Formula & Case & Method & Remark & Hf-177 isotropic HFCC [MHz] & ¹⁷⁷Hf anisotropic hyperfine parameter b (A∥ = a + 2b) [MHz] \\
\hline
ferroelectric orthorhombic HfO$_2$ & W substituting for Hf, charge +1, spin 1/2, about C1 symmetry, nucleus: Hf with 7 O at 2.03 to 2.30 Å, 3.93 Å from the atom with the most spin & HSE & hardly checked against measurements for such a metal; the electron may be partly the host's own; the isotropic part lacks core polarization & 5.62 & 0.56 \\